formula	space group	system	functional	result
triclinic AgSnF<sub>6</sub>	P-1	+3% (001) biaxial strain, out-of-plane dimension fixed	PET-OMAD-S (machine-learned potential)	lowest optical phonon at the zone centre (negative if imaginary) 60.24 cm⁻¹
tetragonal Mg<sub>3</sub>Sc<sub>4</sub>Ru	P4/mmm	-	BEEF-vdW	density of states within about 0.2 eV of the Fermi level 0.838 states/eV per atom